DFT results

compound & symmetry & case & functional & remark & formation energy [eV] \\
\hline
La2AsTe & #166 & neutral H_i defect, 28-atom host supercell, chemical potentials taken from the elemental phases & DFT (PBEsol) & - & -0.1 \\
IrPtCuAl & F-43m & neutral Ir vacancy, 32-atom cell, from the pure elements & HSE06 hybrid DFT & doubtful: it includes the strain energy of another functional's geometry & 0.7 \\